When Rb3CePu2S6 in C2/m is calculated with r2SCAN+rVV10 shifted to the HSE06 gap, the refractive index at 589 nm (at 4° from a) is 2.21.
When Cs$_3$BiF$_7$ in Cm is calculated with r2SCAN shifted to the HSE06 gap, the refractive index at 589 nm (nearly perpendicular to the ab plane) is 1.55 and the refractive index at 589 nm (at 6° from a) is 1.58.
When Ba$_6$Ge$_2$N in P2$_1$/c is calculated with r2SCAN shifted to the HSE06 gap, the refractive index at 589 nm (along b) is 3.12, the refractive index at 589 nm (at 6° from a) is 2.95 and the refractive index at 589 nm (nearly perpendicular to the ab plane) is 3.32.
When UTiF6 in Immm is calculated with r2SCAN+U shifted to the HSE06 gap, the refractive index at 589 nm is 0.33.
When PbYbF$_6$ in C2/m is calculated with r2SCAN shifted to the HSE06 gap, the refractive index at 589 nm (at 22° from a) is 1.62, the refractive index at 589 nm (at 42° from c) is 1.63 and the refractive index at 589 nm (along b) is 1.66.
When PaSe$_4$Br$_6$ in P$\bar{1}$ is calculated with r2SCAN+rVV10 shifted to the HSE06 gap, the refractive index at 589 nm (at 43° from c) is 1.93, the refractive index at 589 nm (at 32° from b) is 2.65 and the refractive index at 589 nm (at 39° from a) is 2.68.
We ran r2SCAN+U+rVV10 shifted to the HSE06 gap on LiTi$_2$Cl$_6$ in C2/m and found that its refractive index at 589 nm is 1.55.
When Ta$_2$NbO$_6$ in P4$_2$/mnm is calculated with r2SCAN shifted to the HSE06 gap, the refractive index at 589 nm is 2.93.
When Cs$_2$Tl$_2$Se$_3$ in C2/m is calculated with r2SCAN+rVV10 shifted to the HSE06 gap, the refractive index at 589 nm is 2.04.
We ran r2SCAN+U+rVV10 shifted to the HSE06 gap on K$_2$Hg$_2$NiBr$_8$ in C2/m and found that its refractive index at 589 nm (along b) is 1.95, its refractive index at 589 nm (at 12° from c) is 1.97 and its refractive index at 589 nm (at 28° from a) is 2.26.
We ran r2SCAN+rVV10 shifted to the HSE06 gap on CeBr$_2$ in R3m and found that its refractive index at 589 nm (across c) is 2.37 and its refractive index at 589 nm (along c) is 2.04.
We ran r2SCAN shifted to the HSE06 gap on CrGeOS in P1 and found that its refractive index at 589 nm (at 39° from b) is 2.34, its refractive index at 589 nm (at 19° from a) is 2.61 and its refractive index at 589 nm (nearly perpendicular to the ab plane) is 2.93.
We ran r2SCAN shifted to the HSE06 gap on SrFePtO$_6$ in P312 and found that its refractive index at 589 nm (across c) is 2.49 and its refractive index at 589 nm (along c) is 2.58.
When sodium metathioantimonite in C2/m is calculated with r2SCAN shifted to the HSE06 gap, the refractive index at 589 nm is 2.76.
We ran r2SCAN+U shifted to the HSE06 gap on Ti$_2$O$_2$F$_3$ in Cc and found that its refractive index at 589 nm (at 4° from a) is 2.10 and its refractive index at 589 nm (nearly perpendicular to the ab plane) is 2.42.
When ordered Na$_{0.5}$Li$_{0.5}$CeS$_2$ in Imma is calculated with r2SCAN shifted to the HSE06 gap, the refractive index at 589 nm (along a) is 2.20, the refractive index at 589 nm (along b) is 2.19 and the refractive index at 589 nm (along c) is 2.20.
When NpCl$_2$F$_5$ in P$\bar{1}$ is calculated with r2SCAN+rVV10 shifted to the HSE06 gap, the refractive index at 589 nm (at 20° from b) is 1.67, the refractive index at 589 nm (nearly perpendicular to the ab plane) is 1.70 and the refractive index at 589 nm (at 10° from a) is 2.01.
We ran r2SCAN+rVV10 shifted to the HSE06 gap on Cs2I6Pd in I4/mmm and found that its refractive index at 589 nm is 2.66.
When Li$_2$Mn$_2$Cl$_7$ in C2/m is calculated with r2SCAN+U+rVV10 shifted to the HSE06 gap, the refractive index at 589 nm is 1.09.
When Ag$_2$NiCoF$_7$ in Imma is calculated with r2SCAN+U shifted to the HSE06 gap, the refractive index at 589 nm (along a) is 1.67, the refractive index at 589 nm (along b) is 1.84 and the refractive index at 589 nm (along c) is 2.59.
When KAgZnCl5 in C2/c is calculated with r2SCAN+rVV10 shifted to the HSE06 gap, the refractive index at 589 nm is 1.40.
We ran r2SCAN+U shifted to the HSE06 gap on CeCl2F in C2/c and found that its refractive index at 589 nm (along b) is 1.69, its refractive index at 589 nm (at 10° from c) is 1.71 and its refractive index at 589 nm (nearly perpendicular to the bc plane) is 1.76.
We ran r2SCAN+rVV10 shifted to the HSE06 gap on Ca$_4$SnTe$_5$ in I4/mmm and found that its refractive index at 589 nm is 2.27.
When iron dichloride in C2/m is calculated with r2SCAN+U+rVV10 shifted to the HSE06 gap, the refractive index at 589 nm (at 6° from c) is 1.88, the refractive index at 589 nm (nearly perpendicular to the bc plane) is 1.95 and the refractive index at 589 nm (along b) is 1.98. Experimentally, FeCl2 (lawrencite, R-3m) has a refractive index of 1.567 (at 589 nm, in the basal plane).
We ran r2SCAN+U shifted to the HSE06 gap on Na$_3$CoF$_7$ in Cm and found that its refractive index at 589 nm is 2.47 and its direct absorption at 589 nm is 7.4 per μm.
When Rb$_4$PuO$_5$ in I4/m is calculated with r2SCAN shifted to the HSE06 gap, the refractive index at 589 nm (across c) is 1.79 and the refractive index at 589 nm (along c) is 1.84.
When YAsOSe$_2$ in P4/nmm is calculated with r2SCAN+rVV10 shifted to the HSE06 gap, the refractive index at 589 nm is 1.99.
When Ag$_2$OF$_3$ in P$\bar{1}$ is calculated with r2SCAN+rVV10 shifted to the HSE06 gap, the refractive index at 589 nm is 3.42.
When neodymium chromate(V) in I4$_1$/amd is calculated with r2SCAN+U shifted to the HSE06 gap, the refractive index at 589 nm (across c) is 2.06 and the refractive index at 589 nm (along c) is 2.18.
We ran r2SCAN shifted to the HSE06 gap on Cs$_2$CuPdO$_4$ in Amm2 and found that its refractive index at 589 nm is 1.27.
When Pb2ReO5 in P2/c is calculated with r2SCAN shifted to the HSE06 gap, the refractive index at 589 nm is 2.22.
When RhAs$_2$O$_6$ in C2/m is calculated with r2SCAN shifted to the HSE06 gap, the refractive index at 589 nm (at 17° from a) is 2.21 and the refractive index at 589 nm (at 22° from c) is 2.32.